Calculated properties

At the hybrid DFT (HSE06) level, Ca substituting for K in K2CdO2 in Pbcn (1 in 16) shows a computed widest gap in the density of states around E_F of 2.389 eV and a computed HOMO-LUMO energy gap ΔE_HL of 0.000 eV.

At the hybrid DFT (HSE06) level, Sb substituting for Ge in Ba2GeP2 in P21/c (1 in 8) shows a computed widest gap in the density of states around E_F of 0.572 eV and a computed HOMO-LUMO energy gap ΔE_HL of 0.000 eV.

At the hybrid DFT (HSE06) level, monoclinic Sc9Hf6As2N10 in Cm (two widely spaced dopants) (remark: doubtful: it includes the strain energy of another functional's geometry) shows a pair interaction energy E_int (negative values indicate attraction) of -0.639 eV.

At the mBEEF level, a neutral Cu vacancy (V_{Cu}) (site 2 of 2) in hexagonal Cu6ZnGa in P-6m2 (24-atom host supercell) shows a density of states within about 0.4 eV of the Fermi energy of 0.270 states/eV per atom.

At the rev-vdW-DF2 level, rhombohedral Hf3Zr2C4N in R-3m shows a density of states within about 0.4 eV of the Fermi energy of 0.166 states/eV per atom.

At the DFT (r2SCAN) level, trigonal SnPt3Se8 in P-3m1 (remark: doubtful: the average over energy may be far from the value at the Fermi level itself, and can even change the other way) shows a density of states within about 0.4 eV of the Fermi energy of 0.136 states/eV per atom.

At the DFT-PBEsol level, neutral Ca on the Pt site (Ca_{Pt}) in tetragonal Ca2Pt2Pd2P3 in I-4m2 (36-atom host supercell) (remark: doubtful: it relaxed to a cell whose proportions differ from the given one's by over 8%) shows a density of states within about 0.4 eV of the Fermi energy of 0.367 states/eV per atom.

According to MS0, Zr5Ge3N in P63/mcm (remark: doubtful: it includes the strain energy of another functional's geometry) has a formation energy per atom of -1.2 eV/atom.

At the r2SCAN-L level, β-MoB2 in R-3m shows a density of states within about 0.4 eV of the Fermi energy of 0.300 states/eV per atom.

According to DFT (LDA), a neutral Ru-on-Pt antisite (5-fold site) in Y2RuPt3Ga4 in P-4m2 (40-atom cell, from the pure elements) (remark: doubtful: it includes the strain energy of another functional's geometry) has an E_form of 1.6 eV.

At the hybrid DFT (HSE06) level, a neutral Al vacancy (next to 10 Al and 2 Cu) in CuAl7 in P1 (32-atom cell, Al-rich) (remark: doubtful: it includes the strain energy of another functional's geometry) shows an E_form of 0.7 eV.

According to DFT-PBEsol, orthorhombic Mg8Ru4Al3In in Imm2 has a formation energy per atom of -0.1 eV/atom.

According to hybrid DFT (HSE06), the (010) surface of BeHg4Te5 in Cm (4.5 Å film) has a computed band-gap energy of 2.2 eV.

At the DFT (r2SCAN) level, a substitutional As impurity at the O site (As_{O}) (site 4 of 4) in monoclinic Ba2VO4 in P21/c (1-in-16 replacement) shows a M_tot per cell of 3 μB and a maximum local spin moment of 0.742 μB.

According to DFT-PBEsol, the (010) surface of Mn3Fe2Co in Cmm2 (7.9 Å film) (remark: doubtful) has a density of states within about 0.2 eV of the Fermi energy of 1.350 states/eV per atom, a spin polarization near E_F of 13.68 % and a maximum local spin moment of 3.070 μB.

At the DFT (r2SCAN) level, Y2Ni3Cu in P63/mmc shows a lattice parameter a of 5.136 Å, a c-axis lattice parameter of 8.132 Å, a density of 7.463 g/cm^3, a ⟨d_NN⟩ of 2.651 Å and a closest atom–atom distance of 2.509 Å.

At the r2SCAN+D3(BJ) level, a (100) slab of tetragonal CaZn3Al in I4mm (4.2 Å thick film) shows a surface energy per unit area of 1.2 J m-2.

According to DFT-PBEsol, a (110) slab of cubic TaPtCuZn in F-43m (17.4 Å thick film) has a density of states within about 0.2 eV of the Fermi energy of 0.559 states/eV per atom.

At the hybrid DFT (HSE06) level, a neutral O vacancy (V_{O}) in rhombohedral Ba2CaBiO6 in R-3 (30-atom host supercell, chemical potentials taken from the elemental phases) (remark: doubtful: it includes the strain energy of another functional's geometry) shows an E_form of -2.4 eV.

According to DFT (r2SCAN), a neutral H interstitial in HgMnF6 in R-3 (32-atom cell, from the pure elements) has an E_form of -0.6 eV.

At the PET-MAD-S 1.6 (machine-learned potential) level, a substitutional Na impurity at the Al site (Na_{Al}) (11-fold site) in trigonal Cu2Al3 in P-3m1 (1-in-27 replacement) shows a substitution energy of 1.1 eV.

At the hybrid DFT (HSE06) level, a (010) slab of monoclinic Y5TiN6 in C2/m (10.1 Å thick film) shows a workfunction of 2.9 eV.

According to DFT-PBEsol, Ge3SiO8 in P2/m has a mean atomic volume of 9 Å3/atom.

According to PET-OMat-S (machine-learned potential), a substitutional Al impurity at the Mg site (Al_{Mg}) in cubic MgPt6Pd in Fm-3m (1-in-4 replacement) has a substitution energy of -0.2 eV.